At the r2SCAN meta-GGA level, Cu substituting for Ni at the (011) twin boundary in MnP-type NiSi (substituting on the most open Ni site, one solute atom per 0.66 nm²) (remark: not checked against measurements) shows an E_seg relative to a substitutional site in bulk NiSi (negative if bound) of -0.30 eV.